Calculated properties

With r2SCAN meta-GGA, we obtain for the CoPd2Ni (110) surface (space group Pmmm) (slab thickness = 8.5 Å) a DOS within ~0.2 eV of E_F of 0.944 states/eV per atom, a spin polarisation near the Fermi level of -73.84 % and a maximum spin magnetic moment on a single atom of 2.193 μ_B.
With DFT (PBE), we obtain for NbW2Si6 (space group Fmmm) a DOS within ~0.2 eV of E_F of 0.272 states/eV per atom.